First-principles data

α-cristobalite SiO2(101) slab with single (Q3) silanols at a coverage of 4.9 nm⁻², C atom (in C12H21O5Ti; bonded to 3 H and O; one of 2 alike) of the adsorbed product of the step O-Ti(C5Me5)(OMe)2* + O3 → O-Ti(OMe)2(C5Me5O3)* (earlier: Ti(C5Me5)(OMe)3 binds at O-H and loses OMe as MeOH), surface concentration Γ = 0.61 nm⁻² by HSE06 ΔSCF on r2SCAN+rVV10 geometries (remark: its lab check passed, but had no case like this; the product may have lower forms) → BE(C 1s) relative to E_vac of the surface prior to adsorption (single-line experimental calibration) 291.88 eV